First-principles data

compound  system  theory  remark  result
a-SiO2 slab with 4.1 surface OH per nm²  reaction O-H* + Ru(EtCp)2 → O-Ru(EtCp)* + EtCpH (Ru(EtCp)2 = bis(ethylcyclopentadienyl)ruthenium) at a full inhibitor layer of CF3COOH (bound by CF3COOH + OH* → C2O2F3* + H2O; 3.4 per nm²), less one molecule per cell,, 1.45 nm² cell  rev-vdW-DF2//r2SCAN+rVV10  not checked against measurements; one patch of a glass that a learned potential made; the slab has a lower form  ΔEr for forming the adsorbed products from the non-interacting reactants 1.19 eV
self-trapped holes (a peroxide at charge +2) in amorphous InGaZnO4 (cooled at 270 K/ps)  on atoms within a few Å of an O site at the top of the valence band, originally bonded to Ga at 1.86 Å, Zn at 1.93 Å, In at 2.09 Å, Fermi level at the conduction band minimum, against the perfect film  HSE06  a learned potential made the glass; not checked against measurements, and a related check on crystals missed; a single hole may be bound too weakly; one site in one model  formation energy at charge +1 2.09 eV
monoclinic (P21/c) ZrO2 with Al on 18.8% of the cation sites and compensating vacancies on 4.69% of the O sites  stress-free, one quasi-random Zr26Al6O61 cell  LDA  not checked against measurements; the polar phase is strongly distorted  relative energy (polar Pca2_1 phase = 0) -63.8 meV per formula unit
reaction Si2H6* → 2 SiH3* on Si-terminated C49-TiSi2(021) (axes a < c < b)  -  r2SCAN+rVV10//rev-vdW-DF2  not checked against measurements  reaction energy relative to isolated adsorbed species, without coadsorbate interactions -1.87 eV